Computed values

When ZnS (P63mc) (wurtzite structure, in shear on (0001) along [1-100], other stresses relaxed) is calculated with r²SCAN, the distance between the Zn-S neighbours that the load stretches most (at 17.5% shear strain) is 2.376 Å, the distance between the Zn-S neighbours that the load stretches most (at 21% shear strain) is 2.396 Å, the distance between the Zn-S neighbours that the load stretches most (at 24.5% shear strain) is 2.421 Å, the distance between the Zn-S neighbours that the load stretches most (at 28% shear strain) is 2.458 Å, the distance between the Zn-S neighbours that the load stretches most (at 30.2% shear strain) is 2.488 Å and the distance between the Zn-S neighbours that the load stretches most (at 31.5% shear strain) is 2.514 Å.